Computed values

crystal, case, method, remark, "C 1s core-level binding energy (CLBE, from the surface's pre-adsorption vacuum level, aligned to one measured peak) [eV]"
am-SiO2 with a surface F concentration of 4.1 at./nm², "C atom (bonded to 3 H and C; one of 2 alike) of intact adsorbed Hf(MeCp)2Me(OMe), coverage 0.69 per nm²", PBEsol ΔSCF on r2SCAN+rVV10 geometries, "its lab check passed, but had no case like this; one small patch, and a learned potential made the glass; the surface is metastable, as it has a lower form; partly dissociated, with a bond stretched by over 18%", 290.67